Computed values

Within r2SCAN meta-GGA, a neutral Rh-on-Ti antisite in TiRhCoIn (I-4m2) (32-atom cell) is found to have a DOS near E_F (about ±0.4 eV) of 0.415 states/eV per atom, a net spin magnetic moment per cell of 0.000 μ_B and a largest on-site spin moment of 1.656 μ_B.

NbVB (I4/mmm) was studied in GGA-PBEsol, where its DOS near E_F (about ±0.4 eV) equals 0.459 states/eV per atom.